Simulation summary

- AgTlS (Pnma), (010) surface plane, film thickness 6.5 Å: HSE calculated electronic band gap 1.67 eV
- Ga2Te3 (Cc): HSE avg. distance from Te to its 2 NNs 2.633 Å
- TaSn2S3Se3 (P3m1), Br substituting for Se (site 1 of 3), 8.33% Br: r2SCAN+rVV10 density of states within about 0.4 eV of the Fermi energy 0.329 states/eV per atom
- Cr2As (P4/nmm), (100) surface plane, film thickness 5.2 Å: r²SCAN density of states within about 0.2 eV of the Fermi energy 0.547 states/eV per atom, spin polarization near EF 52.96 %, maximum local spin moment 3.881 μ_B
- CaPtP (P63/mmc): r2SCAN+SOC (remark: doubtful: it includes the strain energy of another functional's geometry) ΔEf -1.24 eV per atom
- HgZn5S3Se3 (Pmm2), As substituting for S (site 2 of 3), site fraction 1/6: r²SCAN lattice parameter a 3.945 Å, length of lattice vector b 3.962 Å, c lattice constant 17.15 Å, mean distance between the dopant and its 4 nearest neighbours 2.406 Å, volume change per atom 1.118 %
- K3NbO2SeS (Cm): rMS-RPBEl reciprocal of the direction-averaged inverse hole effective mass 2.789 m₀
- Mg9Si5 (P63/m), As substituting for Si (site 1 of 3), site fraction 1/10: r²SCAN density of states within about 0.4 eV of the Fermi energy 0.209 states/eV per atom